First-principles data

Q: What does PET-OMAD-S (machine-learned potential) give for Rb4IF3 (space group Pm-3m, cubic) (remark: doubtful: the cell and its end members may not have kept one structure)?
A: The ΔH_mix relative to RbI (Fm-3m) and RbF (Fm-3m) is 259.7 meV/atom.